Calculated properties

HSE06 on r2SCAN geometries predicts that a Ga atom (bonded to 4 O at 1.82 to 1.90 Å) in a-InGaZnO4 (low density, 5.53 g/cc) (defect-free, melt-quenched sample 8) (remark: such values missed their lab check; a learned potential made the glass) has a ⁷¹Ga quadrupole coupling C_Q (eQV_zz/h) of 21.4 MHz.
LAK on r2SCAN geometries predicts that a Ga atom (bonded to 4 O; 3.02 Å from the defect) at interstitial H (charge -1; as H on metal; nearest metals Ga at 1.5 Å, Ga at 2.9 Å, Ga at 2.9 Å, Ga at 3.0 Å and Ga at 3.0 Å) in Ga2O3 in the amorphous state (remark: such values missed their lab check; a learned potential made the glass; usually not the lowest form at this charge; includes a lasting rearrangement of the glass; the sign means little, as η is near 1) has a ⁷¹Ga quadrupole coupling C_Q (eQV_zz/h) of 8.6 MHz.